First-principles data

Compound, System, Method, Remark, Result
surface step CHCHCCHO* + O* → CHCHCCO* + OH* on the (111) face of iridium, -, r²SCAN+rVV10//rev-vdW-DF2, not checked against measurements, "surface reaction energy ΔE, each adsorbate in its own cell 0.28 eV"
"W native oxide, modeled as a-WO3 with 4.1 OH/nm²", "reaction RuCp2 → C10H9Ru* + H* (by C-H scission; RuCp2 = bis(cyclopentadienyl)ruthenium), 1.46 nm² cell", rev-vdW-DF2//r²SCAN+rVV10, not checked against measurements; one patch of a glass that a learned potential made, "reaction energy with the products still adsorbed, referenced to the separated reactants 0.38 eV"